compound; case; functional; remark; initial-state Ga 1s core-level binding energy shift relative to the Ga average in the defect-free film [eV]; defect-induced initial-state shift in the Ga 1s binding energy of the same atom [eV]
amorphous InGaZnO4 cooled from the melt at 270 K/ps; "Ga atom (bonded to 4 O; 3.17 Å from the defect) at interstitial H (charge -1; as H on metal; nearest metals In at 1.8 Å, Zn at 2.0 Å, Zn at 2.5 Å, Ga at 3.2 Å and Zn at 3.2 Å)"; r2SCAN; "not checked against measurements; a learned potential made the glass; usually not the lowest form at this charge; includes a lasting rearrangement of the glass; without the cell's charged background, about 0.2 eV higher per unit of positive charge; with the core hole its sign may differ"; 0.01; -0.01